crystal & case & method & remark & result \\
\hline
the aqueous cleavage of the Si-O bond of Si(OH)2-O in the ring Si(OH)2O(SiH2O) (a cluster model of strained SiO2) by H3PO4 & 3 further explicit waters, etchant at 1 mol/L, associative path & PBE0-D3(BJ)/SMD//B3LYP-D4 & this method missed its lab check; no saddle was found, so a constrained structure stands in for it & Gibbs free energy of TS2 (Si–O bond cleavage with 3 H transfers) relative to the separated reactants at 25 °C 5.2 kJ/mol \\
the aqueous cleavage of the Ti-N bond of Ti(OOH)(OH)2-NHTi(OH)3 (a cluster model of titanium nitride in peroxide) by HCl & 3 further explicit waters, etchant at 1 mol/L, its parts already together, a path on which the metal first binds the new group & LC-ωPBE-D3(BJ)/SMD//B3LYP-D4 & this method missed its lab check; no saddle was found, so a constrained structure stands in for it; includes the metal's uptake of water; the metal may hold too few waters; forms with a further bridge, which can be much lower, were left out & ΔG of TS2 vs. separated reactants (Ti–N cleavage, 25 °C) 3.2 kJ/mol \\
ethylenediamine-assisted reaction Si(OSiH$_3$)$_3$-OH + H2O (aq, Si-O cleavage, SiO$_2$ cluster model) & 1 M etchant, 3 more waters treated explicitly, associative channel & r2SCAN-D4/SMD//B3LYP-D4 & this method missed its lab check; in ωB97M-V/SMD it lies below a neighboring minimum, so is no barrier from that side & relative Gibbs energy of TS2 (hydrogen transfer, 25 °C, separated reactants as zero) 25.9 kJ/mol \\
aqueous cleavage of the Ti-N bond of Ti(NH2)3-NHTi(NH2)3 (a cluster model of a nitrogen-rich nitride of Ti) by H2O2 (keeping its O-O bond) & plus 3 explicit H2O, etchant conc. 1 M, route beginning with attachment of the incoming group to the metal & ωB97M-V/SMD//B3LYP-D4 & this method missed its lab check; includes the metal's uptake of water; the metal may hold too few waters; forms with a further bridge, which can be much lower, were left out & relative Gibbs energy of TS2 (hydrogen transfer, 25 °C, separated reactants as zero) -377.4 kJ/mol; Gibbs energy of the third activated complex (Ti-O bond forming) minus the summed Gibbs energies of the individual reactants at 25 °C -395.4 kJ/mol; G(INT3) − G(separated reactants) at 25 °C with the bond intact and a new non-water group bound to the metal -469.0 kJ/mol \\
the aqueous cleavage of the B-O bond of BF2-OSi(OH)3 (a cluster model of borosilicate glass) by F⁻ & 3 further explicit waters, etchant at 1 mol/L, associative path & ωB97M-V/SMD//B3LYP-D4 & this method missed its lab check; the vibrations don't confirm a saddle & Gibbs energy of the second transition state relative to the separated reactants (B-F forms, B-O breaks and H transfer, 25 °C) 19.7 kJ/mol \\
cleavage of the Si–Ge bond by aqueous F⁻ in the Si(GeH$_3$)(OH)$_2$-GeH$_3$ cluster model of SiGe & no additional explicit H2O molecules, 1 mol/L etchant, associative route & PBE0-D3(BJ)/SMD//B3LYP-D4 & this method missed its lab check; in ωB97M-V/SMD it lies below a neighboring minimum, so is no barrier from that side; with so few waters the separated reactants lie too high, so the etchant seems too reactive & ΔG of TS2 vs. separated reactants (Si–Ge cleavage, 25 °C) -53.9 kJ/mol \\
wet-etch step in which aqueous H$_2$O$_2$ breaks the Zr-O bond of the ZrO$_2$ cluster model Zr(OH)F$_2$-OZr(OH)$_3$ while keeping its own O-O bond & plus 3 explicit H2O, etchant conc. 1 M, route beginning with attachment of the incoming group to the metal & ωB97M-V/SMD//B3LYP-D4 & this method missed its lab check; in ωB97M-V/SMD it lies below a neighboring minimum, so is no barrier from that side; includes the metal's uptake of water; the metal may hold too few waters; forms with a further bridge, which can be much lower, were left out & relative Gibbs energy of TS2 (hydrogen transfer, 25 °C, separated reactants as zero) -94.5 kJ/mol \\
cleavage of the Si–O bond by aqueous F⁻ in the Si(OSiH$_3$)F$_2$-OSiH$_3$ cluster model of SiO$_2$ & no additional explicit H2O molecules, 1 mol/L etchant, associative route & r2SCAN-D4/SMD//B3LYP-D4 & this method missed its lab check; no saddle was found, so a constrained structure stands in for it; in ωB97M-V/SMD it lies below a neighboring minimum, so is no barrier from that side; with so few waters the separated reactants lie too high, so the etchant seems too reactive & ΔG of TS2 vs. separated reactants (Si–O cleavage, 25 °C) 16.3 kJ/mol \\
the aqueous cleavage of the Si-Si bond of SiH3-SiH3 (a cluster model of silicon) by OH⁻ & no further explicit waters, etchant at 1 mol/L, associative path & PBE0-D3(BJ)/SMD//B3LYP-D4 & this method missed its lab check; no saddle was found, so a constrained structure stands in for it; in ωB97M-V/SMD it lies below a neighboring minimum, so is no barrier from that side; with so few waters the separated reactants lie too high, so the etchant seems too reactive & free energy of the Si–Si cleavage transition state TS2 at 25 °C relative to the reactants at infinite separation -7.5 kJ/mol \\
the aqueous oxidation of the Si-Si bond of Si(OH)3-SiH2BH3⁻ (a cluster model of boron-doped silicon) by peracetic acid & 3 further explicit waters, etchant at 1 mol/L, multistep oxidation & LC-ωPBE-D3(BJ)/SMD//B3LYP-D4 & this method missed its lab check; in ωB97M-V/SMD it lies below a neighboring minimum, so is no barrier from that side & relative Gibbs energy of TS2 (hydrogen transfer, 25 °C, separated reactants as zero) 80.6 kJ/mol \\
Si-N bond scission by aqueous HF in Si(NH$_2$)$_2$(OH)-NHSiH$_3$ (a model cluster for Si3N4) & 1 M etchant, 2 more waters treated explicitly, associative channel & DLPNO-CCSD(T)/CBS//B3LYP-D4 plus ωB97M-V/SMD solvation & this method missed its lab check; in ωB97M-V/SMD it lies below a neighboring minimum, so is no barrier from that side & relative Gibbs energy of TS2 (hydrogen transfer, 25 °C, separated reactants as zero) -2.2 kJ/mol; Gibbs free energy of TS3 (H transfer) relative to the separated reactants at 25 °C -4.2 kJ/mol; Gibbs free energy of TS5 (H transfer) relative to the separated reactants at 25 °C -11.7 kJ/mol \\
the aqueous cleavage of the Si-O bond of Si(OH)2F-OH by HF with HCl & 3 further explicit waters, etchant at 1 mol/L, its parts already together, associative path & ωB97M-V/C-PCM//B3LYP-D4 & this method missed its lab check; in ωB97M-V/SMD it lies below a neighboring minimum, so is no barrier from that side & relative Gibbs energy of TS2 (hydrogen transfer, 25 °C, separated reactants as zero) 26.3 kJ/mol \\
aqueous oxidation of the Si-P bond of SiH2(OH)-PH2 (a cluster model of phosphorus-doped silicon) by H2O2 & 3 additional explicit water molecules, 1 M etchant, stepwise oxidation & ωB97M-V/C-PCM//B3LYP-D4 & this method missed its lab check; in ωB97M-V/SMD it lies below a neighboring minimum, so is no barrier from that side & ΔG(separated reactants → TS2) at 25 °C with 2 H transfers in TS2 82.6 kJ/mol \\
Sn–O bond cleavage in Sn(OH)$_3$-OSn(OH)$_3$ (a cluster model of SnO$_2$) by H$_3$PO$_4$ in aqueous solution & plus 2 explicit H2O, etchant conc. 1 M, route beginning with attachment of the incoming group to the metal & PBE0-D3(BJ)/SMD//B3LYP-D4 & this method missed its lab check; no saddle was found, so a constrained structure stands in for it; includes the metal's uptake of water; the metal may hold too few waters; forms with a further bridge, which can be much lower, were left out & free energy of the second transition state (formation of the Sn–O bond) relative to the isolated reactants at 25 °C -87.1 kJ/mol; free energy of the third transition state (Sn-O bond breaking) with respect to the isolated reactants at 25 °C -55.8 kJ/mol \\
In–P bond oxidation in In(OH)$_2$(H$_2$O)-PH$_2$ (InP cluster model) by aqueous H$_2$O$_2$ & 2 additional explicit water molecules, 1 M etchant, stepwise oxidation & ωB97M-V/C-PCM//B3LYP-D4 & this method missed its lab check; no saddle was found, so a constrained structure stands in for it; includes the metal's uptake of water; the metal may hold too few waters & free energy of the second transition state (formation of the In–O bond) relative to the isolated reactants at 25 °C -303.4 kJ/mol \\
aqueous cleavage of the Ge-O bond of Ge(GeH3)(OH)2-OGeH3 (a cluster model of germanium's native oxide) by water & associative pathway in pure water, 3 extra explicit H2O & PBE0-D3(BJ)/SMD//B3LYP-D4 & this method missed its lab check; in ωB97M-V/SMD it lies below a neighboring minimum, so is no barrier from that side & ΔG of TS2 vs. separated reactants (Ge–O cleavage, 25 °C) 41.5 kJ/mol \\